SevenNet-l3i5 (machine-learned potential) gives the (10-11) surface of FeCo2Ni2 in R-3m (8.5 Å film) a surface energy of 2.30 J/m².